Simulation summary

alpha-quartz silica (No. 154), nearest-neighbor Cu_i–Ge_Si pair, charge +2, spin 1/2, about C1 symmetry, nucleus: Ge with 4 O at 1.68 to 1.81 Å, part of the defect, 2.84 Å from the atom with the most spin | r2SCAN on HSE06 geometries (remark: the isotropic part lacks core polarization) | isotropic ⁷³Ge hyperfine coupling a: 2.50 MHz | axial ⁷³Ge hyperfine coupling b (A∥ = a + 2b): 0.06 MHz
4H-SiC (P63mc), Mg on Si's site next to interstitial F, 4H polytype, charge +1, C1 but nearly Cs symmetry, atom: the defect's Mg, with 1 F, 4 C and 3 Si as neighbours | r²SCAN (remark: the ground state's spin is unsure) | on-site force constant (stiffest axis, with all other atoms held): 24.7 eV/Å² | on-site force constant (middle axis, with all other atoms held): 14.7 eV/Å² | on-site force constant (softest axis, with all other atoms held): 10.9 eV/Å²
monoclinic YAl3N4 (No. 8), Gd_Al, ordered-alloy cell, site 2a, N coordination number 4, mean distance to these N atoms 1.96 Å, with elemental reference states as the atomic chemical potentials | HSE06 (remark: the guest's 4f shell is frozen; not checked against measurements) | formation energy with Fermi level in mid gap: -0.07 eV | most stable charge with Fermi level in mid gap: 0.00 e | formation energy with Fermi level at valence band top (charge 0): -0.07 eV
gaseous Sc(OH)3, name: trihydroxoscandium | G0W0@ωB97X-D3(BJ)//ωB97X-D3(BJ) (remark: not checked against measurements) | binding energy of occupied level 7 (counted from the highest, with levels of like energy grouped): 39.2 eV
interstitial H near the interface of amorphous HfO2 on amorphous SiO2, 1.8 Å into the amorphous HfO2 from interface 1, bonded to 1 O at charge +1, bonded to 2 Hf at charge -1 | TASK (remark: one site in one model; the H stays a proton, with its electrons on the stack's own atoms; not converged with the cell's size; its depth differs with its charge; the same calculation in HSE06 missed its lab check) | effective correlation energy U (charge 0): -2.31 eV
cubic titanium carbide (TiC) (No. 225), vacancy-mediated Os diffusion, Ti-site species + V_Ti pair, chemical-potential range cut off by elemental precipitation or spontaneous vacancies, stability against other compounds not imposed | RPBE on r2SCAN geometries (remark: the same calculation in r2SCAN missed its lab check; a lower path may be missing; diffusion in real samples may be far faster) | activation energy of diffusion with equilibrium vacancies (Ti-rich): 9.29 eV | activation energy of diffusion with equilibrium vacancies (C-rich): 8.79 eV
Si(110) surface with its remaining dangling bonds terminated by H, reaction C2H4(g) → C2H4* (addition to dangling bonds; one C atom bonds to each site) at two top atoms that face each other across a trough (bare Ge and bare Ge), cell cross-section 1.25 nm² parallel to the surface | r2SCAN+rVV10 (remark: this method missed its lab check on barriers) | activation barrier (from the adsorbed state): 0.18 eV | transition-state energy (relative to the separated reactants): -0.25 eV | reverse barrier: 1.99 eV | overall barrier (largest rise from any state to a later one): 0.18 eV
aluminum-substituted ZrO2 in the polar oIII phase (Pca2_1, 12.5 cat.% dopant aggregated on neighboring cation sites, compensated by V_O on 3.12% of the O sublattice), fully relaxed Zr28Al4O62 supercell | PBEsol (remark: not checked against measurements) | lattice constant a: 5.227 Å | lattice constant b: 5.002 Å | lattice constant c: 5.036 Å